Computed values

[r²SCAN+U] Zn₇Ni₈VO₁₆ [R3̄m]: ρ = 6.75 g/cc, energy relative to competing phases = 92 meV/atom
[r2SCAN meta-GGA] Ba2In2O5 [Ima2]: ρ = 6.33 g/cc, energy relative to competing phases = 2 meV/atom, cohesive energy per atom = 4.87 eV/atom
[MS2] Pt3Cu [Cmmm]: ρ = 19.06 g/cc, total DOS at the Fermi energy = 0.73 per eV per atom
[r²SCAN+rVV10] AgHg₂InTe₄ [I4̄2m]: ρ = 6.89 g/cc, energy relative to competing phases = 0 meV/atom, cohesive energy per atom = 2.39 eV/atom
[r2SCAN meta-GGA] Ba₁₂CuRu₃O₂₈ [P1]: ρ = 5.88 g/cc, energy relative to competing phases = 191 meV/atom, cohesive energy per atom = 4.77 eV/atom
[r2SCAN meta-GGA] RaPtSi₃ [I4mm]: ρ = 8.08 g/cc, energy relative to competing phases = 64 meV/atom, cohesive energy per atom = 4.74 eV/atom, total DOS at the Fermi energy = 0.36 per eV per atom
[r2SCAN meta-GGA] BaMg2N2 [P-3m1], no spin: ρ = 4.52 g/cc, cohesive energy per atom = 3.75 eV/atom
[r2SCAN meta-GGA] SrSmAlO₄ [I4mm]: ρ = 6.44 g/cc, energy relative to competing phases = 8 meV/atom
[r²SCAN+rVV10] InAsTe3 [R3m]: ρ = 5.82 g/cc, energy relative to competing phases = 61 meV/atom, cohesive energy per atom = 2.78 eV/atom
[r²SCAN+D4] MoTeSe [P3̄m1]: ρ = 7.20 g/cc, energy relative to competing phases = 29 meV/atom
[r2SCAN meta-GGA] ZrFe₁₅Pt₄₀ [P1]: ρ = 17.49 g/cc, energy relative to competing phases = 83 meV/atom, cohesive energy per atom = 5.69 eV/atom, total DOS at the Fermi energy = 0.65 per eV per atom
[r2SCAN meta-GGA] lithium arsenate [Pmn2₁]: ρ = 3.20 g/cc, energy relative to competing phases = -146 meV/atom, cohesive energy per atom = 4.46 eV/atom; vs measured: density 3.07 g/cm³ (orthorhombic, 288 K)
[r2SCAN meta-GGA] β-CsBiS₂: ρ = 4.86 g/cc, energy relative to competing phases = 10 meV/atom, cohesive energy per atom = 3.11 eV/atom
[r2SCAN meta-GGA] AgAsSe [Pnma]: ρ = 5.66 g/cc, energy relative to competing phases = 31 meV/atom, cohesive energy per atom = 2.84 eV/atom, total DOS at the Fermi energy = 0.07 per eV per atom
[r²SCAN+rVV10] InNb3O9 [P21]: ρ = 5.75 g/cc, energy relative to competing phases = 58 meV/atom, cohesive energy per atom = 6.42 eV/atom
[r²SCAN+rVV10] K₂Y₂Bi₂S [I4/mmm]: ρ = 4.78 g/cc, energy relative to competing phases = 30 meV/atom, cohesive energy per atom = 3.90 eV/atom, total DOS at the Fermi energy = 0.18 per eV per atom
[r2SCAN meta-GGA] Fe₅Ni₃ [Cmmm]: ρ = 8.30 g/cc, energy relative to competing phases = 44 meV/atom, cohesive energy per atom = 4.69 eV/atom, total DOS at the Fermi energy = 0.55 per eV per atom
[r²SCAN+rVV10] Y₂MoTe₃O₁₂ [Pnma]: ρ = 5.64 g/cc, energy relative to competing phases = -26 meV/atom, cohesive energy per atom = 5.38 eV/atom
[r2SCAN meta-GGA] CuSi₁₅B₈P₈ [C2]: ρ = 2.80 g/cc, energy relative to competing phases = 116 meV/atom, cohesive energy per atom = 4.83 eV/atom, total DOS at the Fermi energy = 0.12 per eV per atom
[HSE06 hybrid DFT] Be₁₅Ge₁₇P₃₂ [P4̄], NM calculation: ρ = 3.50 g/cc
[r²SCAN+rVV10] CsInTe [Pnma]: ρ = 4.98 g/cc, energy relative to competing phases = 75 meV/atom, cohesive energy per atom = 2.78 eV/atom
[HSEsol] Ca7NiSc16Se32 [C2/m]: ρ = 4.38 g/cc, energy relative to competing phases = 26 meV/atom
[r2SCAN meta-GGA] La₃Ni₂Ga₃ [C2/m]: ρ = 6.92 g/cc, energy relative to competing phases = 45 meV/atom, cohesive energy per atom = 4.29 eV/atom, total DOS at the Fermi energy = 0.69 per eV per atom
[r2SCAN meta-GGA] Y₄ScN₄ [I4/m]: ρ = 5.32 g/cc, energy relative to competing phases = 63 meV/atom, cohesive energy per atom = 6.13 eV/atom, total DOS at the Fermi energy = 0.20 per eV per atom
[r2SCAN meta-GGA] Na₃BN₂ [P2₁/c]: ρ = 2.19 g/cc, energy relative to competing phases = -151 meV/atom, cohesive energy per atom = 3.81 eV/atom; vs measured: density 2.15 g/cm³ (monoclinic, X-ray density from lattice parameters)
[r²SCAN+rVV10] DyPt₂In [P6₃/mmc]: ρ = 14.00 g/cc, energy relative to competing phases = -23 meV/atom, total DOS at the Fermi energy = 0.52 per eV per atom
[r2SCAN meta-GGA] SrCaAg [C2/m]: ρ = 3.67 g/cc, energy relative to competing phases = 13 meV/atom, cohesive energy per atom = 2.45 eV/atom, total DOS at the Fermi energy = 0.69 per eV per atom
[r2SCAN meta-GGA] TiMo5 [C2/m]: ρ = 9.36 g/cc, energy relative to competing phases = 2 meV/atom, cohesive energy per atom = 5.59 eV/atom, total DOS at the Fermi energy = 0.53 per eV per atom
[r2SCAN meta-GGA] zirconium monogermanide [Cmcm], NM calculation: ρ = 7.25 g/cc, cohesive energy per atom = 5.65 eV/atom, total DOS at the Fermi energy = 0.293 per eV per atom
[r²SCAN+rVV10] copper indium telluride [I4̄2d]: ρ = 6.04 g/cc, energy relative to competing phases = -27 meV/atom, cohesive energy per atom = 3.28 eV/atom; vs measured: density 6.1 g/cm³ (chalcopyrite), cohesive energy 2.78 eV per atom (mass spectrometry)
[r2SCAN meta-GGA] Pd₄Cu₃Ga₂ [P3̄m1]: ρ = 10.34 g/cc, energy relative to competing phases = 25 meV/atom, cohesive energy per atom = 4.17 eV/atom, total DOS at the Fermi energy = 0.19 per eV per atom
[r2SCAN meta-GGA] U2Co3Si [P63/mmc], no spin: ρ = 13.62 g/cc, cohesive energy per atom = 5.31 eV/atom, total DOS at the Fermi energy = 1.552 per eV per atom